* Zr32C31 in Pm-3m: r²SCAN shear modulus G 169 GPa, E-modulus 404 GPa
* Ba$_4$SrNiBi$_2$ in Pbam, no. 55: r2SCAN+rVV10 ΔH$_f$ -0.71 eV per atom
* SrNi$_3$In$_2$ in P6/mmm, no. 191: r²SCAN ΔH$_f$ -0.20 eV per atom
* InZr$_2$N$_3$ in R-3m, no. 166: r²SCAN K$_0$ 159 GPa
* Zr$_2$AgH$_3$ in P4/nmm, no. 129: r²SCAN density 6.99 g/cm3, ΔE vs. competing phases 30 meV atom⁻¹, cohesive energy per atom 4.01 eV per atom, density of states at the Fermi energy 0.33 per eV per atom
* Na$_2$HfO$_3$ in C2/m, no. 12: r²SCAN density 6.17 g/cm3, ΔE vs. competing phases -100 meV atom⁻¹, cohesive energy per atom 5.69 eV per atom
* Sr$_{18}$Co$_{12}$O$_{35}$ in P1, no. 1: r2SCAN+U K$_0$ 105 GPa
* ordered Ba$_{0.5}$Sr$_{0.5}$Bi$_3$ in P4/mmm, no. 123: r2SCAN+rVV10 density 9.42 g/cm3, ΔE vs. competing phases 45 meV atom⁻¹, cohesive energy per atom 2.95 eV per atom, density of states at the Fermi energy 0.48 per eV per atom
* Cs$_2$O in Pnma, no. 62: r2SCAN+rVV10 ΔH$_f$ -1.16 eV per atom [experiment: Cs2O (R-3m): formation enthalpy -82.2 kcal/mol]
* BAs in P4$_2$/mnm, no. 136, (100) slab: r²SCAN surface formation energy 0.95 J m⁻²
* Sr$_{10}$Ca$_2$Al$_{14}$O$_{32}$Te in I-4, no. 82: HSE calculated direct band gap 2.51 eV, calculated band-gap energy (incl. SOC) 2.31 eV
* La$_3$Co$_4$Si$_2$B$_2$Br in I-4m2, no. 119: GGA-PBEsol net spin moment 0.00 Bohr magnetons per atom
* ordered Sr$_{0.5}$Ca$_{0.5}$HoSbSe in I4/mmm, no. 139: r²SCAN V/N 29.0 Å3/atom
* Ca$_3$GeI$_2$ in C2/m, no. 12, (001) slab, slab: large: the study of adsorption in HSE06+D4 (starting from r2SCAN+rVV10's structures) adsorption energy E$_{ads}$ of CO calculated using HSE06 with the D4 dispersion correction -0.77 eV
* Cs2Sn2S3 in P63/mmc: r2SCAN+rVV10 V/N 37.5 Å3/atom
* ordered Hg$_{0.5}$Zn$_{0.5}$Te in I-42d, no. 122, (102) slab, slab: large: the study of adsorption in HSE06+D4 (starting from r2SCAN+rVV10's structures) adsorption energy E$_{ads}$ of CO calculated using HSE06 with the D4 dispersion correction -0.33 eV